Computed values

When CoNi (Pm-3m) is calculated with LDA, the magnetic moment is 1.12 μB/atom. As measured, CoNi (Fm-3m) has a saturation moment per atom of 1.2 μB (extrapolated to 0 K and infinite field, magnetic induction).
We ran MS1 on CmS2 (P2_1/m) (+1.6% axial strain in the [001] direction) and found that its magnetic moment is 0.00 μB/atom.